{"formula": "spinel Sc2MnSe4", "case": "-3% strain applied along the [001] axis", "xc": "PBEsol", "remark": "doubtful: the gap is so narrow that the bands may be crossed or inverted", "calculated bandgap [eV]": 0.1}